First-principles data

* Ta14Re2PdSe2 (space group I4/mmm): r²SCAN+rVV10, from the Fermi surface mean plasma frequency 4.29 eV
* Bi2ScU3Te3 (space group P63/mcm): r²SCAN+rVV10, from the Fermi surface mean plasma frequency 1.68 eV
* Lu2NBr2 (space group P-3m1): r²SCAN+rVV10, from the Fermi surface mean plasma frequency 3.39 eV
* Y2AlSi2 (space group Immm): r²SCAN, from the Fermi surface mean plasma frequency 4.01 eV